With r²SCAN + Landauer transport, we obtain for the O-doped Σ3 (110) twist grain boundary of bcc Mo (interstitial site, solute coverage 4.75 atoms/nm²) (remark: this method missed its lab check on pure metals' clean boundaries; may not be converged) a specific resistance added to the clean boundary's of 0.42 fΩ m², a specific resistance of 1.18 fΩ m², a mean electron reflection probability of 57.7 % and a Landauer conductance per area of 0.4893 ×10¹⁵ S/m².
Calculations on Ag at the Σ7 (111) twist grain boundary in fcc Cu (on Cu sites, solute coverage 2.58 atoms/nm²) with r²SCAN + Landauer transport (remark: this method missed its lab check on pure metals' clean boundaries; the solute changed the boundary's structure; may not be converged) yield a specific resistance added to the clean boundary's of 0.016 fΩ m², a specific resistance of 0.120 fΩ m², a mean electron reflection probability of 11.8 % and a Landauer conductance per area of 0.9844 ×10¹⁵ S/m².
Calculations on Ti at the (20-21)[1-210] symmetric tilt grain boundary in hcp Ru (substituting for Ru, 1.39 solute atoms per nm²) with LAK + Landauer transport (remark: the same calculation in r2SCAN missed its lab check on pure metals' clean boundaries; may not be converged) yield a specific resistance added to the clean boundary's of 0.091 fΩ m², a specific resistance of 0.557 fΩ m², a mean electron reflection probability of 45.6 % and a Landauer conductance per area of 0.8185 ×10¹⁵ S/m².
With PBEsol + Landauer transport, we obtain for H segregated to the Σ11 (113)[1-10] symmetric tilt GB in face-centred cubic Rh (interstitial site, solute coverage 2.78 atoms/nm²) (remark: the same calculation in r2SCAN missed its lab check on pure metals' clean boundaries) a specific resistance added to the clean boundary's of 0.008 fΩ m², a specific resistance of 0.209 fΩ m², a mean electron reflection probability of 32.9 % and a Landauer conductance per area of 1.572 ×10¹⁵ S/m².
With LAK + Landauer transport, we obtain for Cl substituting for Ni at the Σ3 (111)[1-10] symmetric tilt grain boundary in CsCl-type NiAl (boundary loaded with 1.76 solute atoms per nm²) (remark: the same calculation in r2SCAN missed its lab check on pure metals' clean boundaries; may not be converged) a specific resistance added to the clean boundary's of 0.463 fΩ m², a specific resistance of 1.18 fΩ m², a mean electron reflection probability of 56.0 % and a Landauer conductance per area of 0.4741 ×10¹⁵ S/m².
With LAK + Landauer transport, we obtain for P substituting for Si at the Σ11 (113)[1-10] symmetric tilt grain boundary in fluorite CoSi2 (2.13 solute atoms per nm²) (remark: the same calculation in r2SCAN missed its lab check on pure metals' clean boundaries; may not be converged) a specific resistance added to the clean boundary's of 0.42 fΩ m², a specific resistance of 2.48 fΩ m², a mean electron reflection probability of 66.4 % and a Landauer conductance per area of 0.2675 ×10¹⁵ S/m².
Calculations on interstitial H at the (101) twin boundary in MnP-type NiSi (0.99 solute atoms per nm²) with LAK + Landauer transport (remark: the same calculation in r2SCAN missed its lab check on pure metals' clean boundaries; a lower structure may exist; may not be converged) yield a specific resistance added to the clean boundary's of -0.19 fΩ m², a specific resistance of 1.57 fΩ m², a mean electron reflection probability of 49.2 % and a Landauer conductance per area of 0.3143 ×10¹⁵ S/m².
With r²SCAN + Landauer transport, we obtain for Ag substituting for Al at the Σ3 (112)[1-10] symmetric tilt grain boundary in CsCl-type RuAl (4.59 solute atoms per nm²) (remark: this method missed its lab check on pure metals' clean boundaries; a lower, rearranged form isn't counted; the solute changed the boundary's structure; may not be converged) a specific resistance added to the clean boundary's of 0.591 fΩ m², a specific resistance of 1.25 fΩ m², a mean electron reflection probability of 63.0 % and a Landauer conductance per area of 0.5056 ×10¹⁵ S/m².
With LAK + Landauer transport, we obtain for F at the Σ5 (310)[001] symmetric tilt grain boundary of Ir (fcc) (on Ir sites, solute coverage 4.28 atoms/nm²) (remark: the same calculation in r2SCAN missed its lab check on pure metals' clean boundaries; the solute changed the boundary's structure; the functionals differ widely on the added resistance; may not be converged) a specific resistance added to the clean boundary's of 0.094 fΩ m², a specific resistance of 0.914 fΩ m², a mean electron reflection probability of 64.8 % and a Landauer conductance per area of 0.7092 ×10¹⁵ S/m².